α-cristobalite SiO2(101) surface with 4.9 single silanol groups per nm², band of the Si-O stretch of OH bonded to Si (mixed with the motion of the slab's own bonds; bend of OH bonded to Si; the higher in wavenumber of 2 such; 2 modes per cell) at the reacting site after the step O-SiH2I* + H2O → O-SiH2(OH)* + HI (earlier: SiH2I2 binds at O-H and loses I as HI), simulation cell of 1.6 nm² by rev-vdW-DF2 (remark: the product may have lower forms) -> mean bond distance of the stretching bonds 1.638 Å